r2SCAN+rVV10 predicts that HfSiS (No. 129) has a formation energy from the elements of -1.30 eV per atom.
r2SCAN+rVV10 gives Tl3Cd2AsI4 (No. 115) a formation energy from the elements of -0.55 eV per atom.
r2SCAN meta-GGA predicts that NaLaZn2Sn2 (No. 194) (no spin) has a formation energy from the elements of -0.45 eV per atom.
r2SCAN meta-GGA gives KTaSe3 (Cmc21) a formation energy from the elements of -1.11 eV per atom.
DFT (PBE) gives RbHfNF2 (No. 139) a formation energy from the elements of -2.40 eV per atom.
r2SCAN meta-GGA predicts that ZnBe2MoN4 (No. 4) has a formation energy from the elements of -0.70 eV per atom.
DFT (PBE) gives Pt2P (No. 225) a formation energy from the elements of -0.23 eV per atom.
r2SCAN meta-GGA gives ZrCoSi (Pnma) a formation energy from the elements of -0.81 eV per atom.